First-principles data

At the PBEsol level, an atomically thin sheet of W₂TeSe₃ (remark: doubtful) shows an effective mass of electrons of 0.51 mₑ.
At the r2SCAN level, orthorhombic Pt₃CdO₆ (Cmmm) shows an effective mass of electrons of 2.53 mₑ.
According to r2SCAN+rVV10, WMoS2Se2 (Cm) has an effective mass of electrons of 0.65 mₑ.
According to PBEsol, rhombohedral InGa₄P₃As₂ (R3m) ((10-10) in-plane biaxial strain of +1%) has an effective mass of electrons of 0.05 mₑ.